Simulation summary

compound  space group  method  remark  result
beta1-Ni₃Si  -  GGA-PBEsol  not checked against measurements  square of the Drude plasma energy, (ħω_p)² 3.35 eV²
Ru₂Sc  P6₃/mmc, hexagonal  GGA-PBEsol  not checked against measurements  squared Drude plasma frequency (ħω_p)² along a 13.3 eV²; squared Drude plasma frequency (ħω_p)² along c 24.3 eV²
Ti3SiC2  P63/mmc  GGA-PBEsol  not checked against measurements  squared Drude plasma frequency (ħω_p)² along a 18.2 eV²; squared Drude plasma frequency (ħω_p)² along c 15.7 eV²
CaCo₂Si₂  I4/mmm, tetragonal  RPBE  not checked against measurements  squared Drude plasma frequency (ħω_p)² along a 12.4 eV²; squared Drude plasma frequency (ħω_p)² along c 20.8 eV²